Computed values

1. Hf$_3$Zr$_3$NbN$_7$ (hafnium zirconium niobium nitride) in Cm, monoclinic: DFT (LDA) density of states within about 0.4 eV of the Fermi level 0.323 states/eV per atom
2. CaAgF$_4$ (calcium silver fluoride) in C2/c, monoclinic, neutral vacant Ag site, simulation box of 24 atoms: HSEsol theoretical widest gap near the Fermi level 4.309 eV, theoretical gap between filled and empty levels 0.094 eV, net spin moment of the cell 1 μB, largest spin moment on one atom 0.339 μB
3. Au-Ag-Zn compound AuAg$_5$Zn$_6$ in C2/m, monoclinic, (100) face, slab thickness = 20.3 Å: DFT-r2SCAN mean distance to the nearest neighbour 2.700 Å, distance between the film's outermost nuclei 18.47 Å, shortest distance between two atoms 2.654 Å
4. Co-Sn compound CoSn$_4$ in I4$_1$/acd, tetragonal, (110) face, slab thickness = 4.3 Å: DFT-HSE06 density of states within about 0.2 eV of the Fermi level 0.326 states/eV per atom